First-principles data

With HSE06 hybrid DFT, we obtain for K₃FeF₆ (Fm-3m) an electronic permittivity of 1.99, a refractive index of 1.41, a birefringence of 0.000, a reflectance below the gap of 0.029 and an electronic polarisability of 10.1 Å³ per formula unit. As measured, K3FeF6 (phase not stated) has a refractive index of 1.416 (at 589 nm).

Calculations on C16 Zr₂Ni with r2SCAN meta-GGA yield an electron phonon coupling lambda of 0.77, a three lowest branches share of lambda of 41 %, a superconducting temperature of 4.4 K, a superconducting temperature anisotropic of 4.6 K, a superconducting temperature by McMillan's formula of 4.8 K and a superconducting temperature by Allen and Dynes formula of 5.0 K. Experiment gives Zr2Ni (I4/mcm) a superconducting temperature of 1.52 K.

Calculations on Sr₃In₂P₄ (Pnnm) (at a temperature of 300 K) with r²SCAN+rVV10 yield a lattice thermal conductivity within one 100 nm grain (a) of 1.4 W/(m K), a lattice thermal conductivity within one 100 nm grain (b) of 1.4 W/(m K) and a lattice thermal conductivity within one 100 nm grain (c) of 3.1 W/(m K).

With r2SCAN meta-GGA, we obtain for Hf₂ZrN (Cmmm) a rms displacement along one axis at 298 K (Hf) of 0.060 Å, a rms displacement along one axis at 298 K (Zr) of 0.067 Å and a rms displacement along one axis at 298 K (N) of 0.069 Å.